Simulation summary

We ran PBE on F(O) (site 8 of 8) in VS2O8 [R3, #146] (1 of 24 replaced) and found that its net μ_spin per cell is 4 μB and its largest single-site spin moment (m_max) is 1.204 μB.
We ran HSEsol on a (100)-oriented surface of polar orthorhombic HfO2 [Pca21, #29] (10.4 Å thick film) (remark: doubtful: the cells may differ in a second way, such as a distortion that only some of them made, so their differences needn't come from the stated change) and found that its calculated VBM–CBM gap is 5.62 eV. Experiment gives bulk HfO2 (monoclinic, P21/c) a band gap of 5.7 eV.
When Se(P) in Zr2Ge2PCl [P4mm, #99] (1 of 4 replaced) is calculated with PBE, the substitutional energy is -0.57 eV.
We ran r2SCAN on a (11-20)-oriented surface of NaBeAs [P63/mmc, #194] (7.6 Å thick film) and found that its calculated VBM–CBM gap is 2.06 eV.
When Bi(Si) (site 5 of 5) in HfSi5N8 [Pm, #6] (1 of 15 replaced) is calculated with PBEsol (remark: doubtful: it includes the strain energy of another functional's geometry), the substitutional energy is 7.28 eV.
We ran PBE on Zn(Be) (site 5 of 10) in Be24HfMn [C2/m, #12] (1 of 24 replaced) and found that its substitutional energy is 0.42 eV.
We ran r2SCAN on Ta2VB6 [R-3m] (remark: doubtful) and found that its N(E) within ~0.4 eV of EF is 0.374 states/eV per atom.
When In2Ga4AsSb5 [Pm] is calculated with r2SCAN+SOC (remark: doubtful), the N(E) within ~0.4 eV of EF is 0.043 states/eV per atom.